DFT results

free-standing (111) slab of polar orthorhombic (Pca21) ZrO₂ with 8 cation layers, P ∥ c, F⁻(ads) on the P+ face and substitutional F_O on the P− face, 1 of each per 46 Å² cell by one-shot HSE06 on r²SCAN+rVV10 orbitals and geometries (remark: this method missed its lab check; the k-mesh can miss a band edge) => bulk-referenced IP on the positive side of the polarization 8.15 eV, ionization energy (IE) from the bulk VBM at the face with negative polarization charge 7.86 eV
free-standing (100) slab of polar orthorhombic (Pca21) Hf₀.₅Zr₀.₅O₂ with 6 cation layers, polar axis: c, cation order: alternating Hf/Zr planes, cell: 2×1, adsorbates: none by HSE06 on r²SCAN+rVV10 geometries (remark: this method missed its lab check; the k-mesh can miss a band edge) => bulk-referenced IP on the positive side of the polarization 8.53 eV, ionization energy (IE) from the bulk VBM at the face with negative polarization charge 9.30 eV